Computed values

BiCuS(0 0 1) (P1) was studied in r2SCAN, where its surface energy equals 0.29 J/m². Within r2SCAN, CeThO₄(011̄2) (R3̄m) is found to have a surface energy of 0.90 J/m².